Ru4Cu3O12 [Im-3, No. 204], ruthenium-site tin (Sn_Ru), with 25% tin; r2SCAN meta-GGA; lattice constant a 7.377 Å; mean distance from the doped site to its 6 nearest neighbours 2.034 Å; change in volume per atom 2.933 %
CrPt7 [P-1, No. 2]; r2SCAN meta-GGA; volume 15.1 Å³/atom
NbWS3Se [Pm, No. 6]; r2SCAN+D3(BJ); formation energy -1.05 eV/atom
NbW(010) surface [Cmmm, No. 65], slab thickness = 4.5 Å; HSE06 hybrid DFT; work function 4.66 eV
MgSc2O(11-20) surface [R3m, No. 160], slab thickness = 6.4 Å; v2-sregTM; work function 3.23 eV
ZrAgAl [P31m, No. 157], neutral interstitial silver (Ag_i), 27-atom supercell, referenced to the pure elements; HSE06 hybrid DFT (remark: doubtful: it includes the strain energy of another functional's geometry); formation energy 2.26 eV
Sc3FeGa3Sn2 [P-62m]; DFT-LDA; density of states within about 0.2 eV of the Fermi level 0.321 states/eV per atom
Ga3AlN3P [Pm, No. 6], nitrogen-site silicon (Si_N) (site 1 of 3), site fraction 1/12; PBEsol+D3 (remark: doubtful: it includes the strain energy of another functional's geometry); substitution energy 3.82 eV
TaNbC2 [P4/nmm], neutral C vacancy (next to 5 Nb and 1 Ta), 32-atom cell; HSE06 hybrid DFT; density of states within about 0.4 eV of the Fermi level 0.258 states/eV per atom
MgY2HfO6 [P2_1/c, No. 14]; r2SCAN meta-GGA; formation energy -3.66 eV/atom
Nb4Mo3Cr(110) surface [P4/mmm, No. 123], slab thickness = 9.0 Å; HSE06 hybrid DFT (remark: doubtful); density of states within about 0.2 eV of the Fermi level 0.655 states/eV per atom
MnFe2Co8Ni(010) surface [Cmm2, No. 35], slab thickness = 15.7 Å; HSE06 hybrid DFT; density of states within about 0.2 eV of the Fermi level 0.290 states/eV per atom; spin polarisation near the Fermi level -27.82 %; largest spin moment on one atom 3.786 μB